First-principles data

triclinic In₂O₃S₃Si₂ (space group P1), +1% uniaxial strain along [001] | HSE | lowest q = 0 optical phonon frequency ν_opt (minus sign if imaginary): 59.06 cm^-1
tetragonal intermetallic SrTiPt₂Ga (space group I-4m2) | HSE | calculated bandgap energy: 0.00 eV
tetragonal Al₄AsSb₃ (space group I-42m) | PET-OMat-S (machine-learned potential) | incompressibility: 52 GPa
β-cristobalite O₂Si (space group I-42d), +2% uniaxial strain along [110] | BKS (force field) (remark: doubtful) | strain energy Es: 1.726 meV/atom | uniaxial stress (tension positive): 1.694 GPa